Calculated properties

| compound | space group | case | theory | γ<sub>surf</sub> [J m⁻²] |
|---|---|---|---|---|
| Be1 O6 P2 (100) surface | C222<sub>1</sub> | outermost layer a half-occupied layer of O, subsurface a half-occupied layer of P, 2 O, a half-occupied layer of O and Be<sub>2</sub>P | r2SCAN | 1.09 |
| N2 Ti1 Zr1 (10-11) surface | R-3m | outermost layer a half-occupied layer of Ti, subsurface N | r2SCAN | 2.37 |
| Ge2 Pt1 Se2 Te2 (001) surface | C2/m | outermost layer Se, subsurface GeTe | r²SCAN+rVV10 | 0.18 |
| PuWC2 | Pnma | (101) surface, ending in Pu over C | r2SCAN | 2.04 |
| C1 N1 Ti2 (10-14) surface | R-3m | outermost layer C1 N1 Ti2, subsurface C1 N1 Ti2 | r2SCAN | 1.57 |
| Ba2 Ga1 Li1 S4 (10-4) surface | P2<sub>1</sub>/m | outermost layer a half-occupied layer of Ba2 Ga1 Li1 S4, subsurface Ba2 Ga1 Li1 S4 | r²SCAN+rVV10 | 0.80 |
| Ba2 Mg1 O6 Se1 (210) surface | Fm-3m | outermost layer a half-occupied layer of Ba<sub>2</sub>O<sub>2</sub>, subsurface O | r2SCAN | 1.01 |
| InVO<sub>4</sub>-V (001) surface | - | outermost layer O, subsurface O | r2SCAN | 1.05 |
| Mn1 Ru6 Si5 (010) surface | Cmmm | outermost layer Ru<sub>2</sub>Si<sub>2</sub>, subsurface MnRu<sub>2</sub>Si | r2SCAN | 1.83 |
| Ba1 Ni2 Si2 (110) surface | Cmcm | outermost layer 2 Si, subsurface BaNi<sub>2</sub> | r2SCAN | 1.24 |
| As1 F6 K1 (10-11) surface | R-3m | outermost layer a half-occupied layer of K, subsurface 2 F | r2SCAN | 0.25 |
| GdBe13 | Fm-3c | (110) surface, ending in Be over 2 Be | r2SCAN | 2.53 |
| O3 Tm1 V1 (121) surface | Pnma | outermost layer 2 O, subsurface 2 O and O | r²SCAN+U | 1.52 |
| F8 O2 Sb1 Tc1 (10-1) surface | P2<sub>1</sub>/c | outermost layer 2 F, subsurface F | r²SCAN+rVV10 | 0.22 |
| Er3CuSnS7 | P63 | (10-10) surface, ending in S over S and Er | r2SCAN | 0.58 |
| tetragonal CaTiO<sub>3</sub> (100) surface | I4/mcm | outermost layer O, subsurface CaTiO | r2SCAN | 1.12 |
| shandite Rh<sub>3</sub>Sn<sub>2</sub>S<sub>2</sub> (10-11) surface | - | outermost layer a half-occupied layer of RhSn, subsurface S | r2SCAN | 1.03 |
| K2 O8 S2 (010) surface | P-1 | outermost layer O, subsurface K | r2SCAN | 0.23 |
| Sc7 Te1 (001) surface | Cmcm | outermost layer a half-occupied layer of ScTe, subsurface Sc | r2SCAN | 1.10 |
| α'-Sr<sub>2</sub>SiO<sub>4</sub> (010) surface | Pnma | outermost layer O, subsurface Sr<sub>2</sub>SiO<sub>2</sub> | r2SCAN | 0.90 |
| Cu1 Ga1 O3 S1 Sr2 (001) surface | P4/nmm | outermost layer O, subsurface Sr | r2SCAN | 0.77 |
| F3 Mo1 (10-14) surface | R-3c | outermost layer F, subsurface MoF | r²SCAN+U | 1.16 |
| B6 Mn5 (131) surface | Cmmm | outermost layer B, subsurface Mn<sub>2</sub>B<sub>2</sub> | r2SCAN | 2.28 |
| Sr3Mg2In | P-3m1 | (10-10) surface, ending in Sr2MgIn over Sr2Mg2 | r2SCAN | 0.64 |
| Mg1 P1 Pt5 (001) surface | P4/mmm | outermost layer a half-occupied layer of P, subsurface 2 Pt | r2SCAN | 1.39 |
| YO(OH) | P21/m | (10-1) surface, ending in H over O | r2SCAN | 0.72 |
| TbCrO4 | I41/amd | (110) surface, ending in 2 O over TbCr, pattern: 1 of 2 that end so | r2SCAN | 0.81 |
| CrSnO4 | Cmmm | (100) surface, ending in O over CrSnO2 | r2SCAN | 1.25 |
| Pd1 Sm1 Sn1 (001) surface | Pnma | outermost layer PdSn, subsurface Sm | r2SCAN | 1.36 |
| Ni4 Sb4 Ti3 (101) surface | I-42m | outermost layer a half-occupied layer of Sb, subsurface Ni | r2SCAN | 1.63 |
| Cr1 O6 Y2 (20-1) surface | C2/c | outermost layer 2 O, subsurface O | r2SCAN | 0.68 |
| C<sub>6</sub>H<sub>4</sub>Cl<sub>2</sub>CuN<sub>2</sub>S (001) surface | P2<sub>1</sub>/m | outermost layer 2 H, subsurface a half-occupied layer of C and C<sub>2</sub>H<sub>2</sub> | r²SCAN+rVV10 | 0.15 |